## cobalt disilicide (CoSi₂) (Fm3̄m), (111) cleavage through a layer of substitutional Sc on Co sites, fluorite prototype, 2.05 Sc/nm² or 1 per 4 primitive cells in the plane, uncharged cell, cleavage between planes with d = 1.53 Å, Si outermost on both fracture surfaces
r2SCAN results
unrelaxed cleavage energy at full separation: 3.056 J/m^2

## silicon (Si) (Fd3̄m), (111) cleavage through a layer of interstitial Fe, iron sheet concentration 1.95/nm², equivalent to 1 in every 4 primitive planar cells, neutral supercell, split at an interlayer distance of 2.36 Å
r2SCAN results
rigid decohesion energy at an opening of 0.25 Å: 0.243 J/m^2
rigid decohesion energy at an opening of 0.45 Å: 0.607 J/m^2
rigid decohesion energy at an opening of 0.53 Å: 0.764 J/m^2
rigid decohesion energy at an opening of 0.65 Å: 0.998 J/m^2
rigid decohesion energy at an opening of 0.9 Å: 1.457 J/m^2
rigid decohesion energy at an opening of 1.4 Å: 2.180 J/m^2

## HfSe2 (P-3m1), cleavage on the (0001) plane, 1T polytype, cut between atomic planes 3.10 Å apart, with Se outermost on both sides
r2SCAN+rVV10 results
rigid decohesion energy at an opening of 0.15 Å: 0.006 J/m^2
rigid decohesion energy at an opening of 0.3 Å: 0.020 J/m^2
rigid decohesion energy at an opening of 0.45 Å: 0.040 J/m^2
rigid decohesion energy at an opening of 0.6 Å: 0.061 J/m^2
rigid decohesion energy at an opening of 0.64 Å: 0.067 J/m^2
rigid decohesion energy at an opening of 0.8 Å: 0.090 J/m^2

## Ru (P63/mmc), cleavage through a sheet of Al on Ru sites in the (0001) plane, 5.26 Al per nm² or 1 per 3 primitive cells of the plane, neutral cell, cut between atomic planes 2.13 Å apart
r2SCAN results
rigid decohesion energy at an opening of 2.2 Å: 4.552 J/m^2
unrelaxed cleavage energy at full separation: 4.980 J/m^2